Calculated properties

Q: What does r2SCAN+rVV10 give for tin(II) bromide (SnBr2) [Pnma]?
A: The computed band gap is 2.70 eV.
In the lab, it shows a band gap of 3.4 eV.

Q: What does LDA give for MoRu5 [Cmmm]?
A: The density of states within about 0.2 eV of the Fermi level is 1.057 states/eV per atom.